r2SCAN+D3(BJ) run on MnAg2I4 (P-42m), copper-for-manganese substitution, 1 out of 4 finished: ΔE_sub = 2.4 eV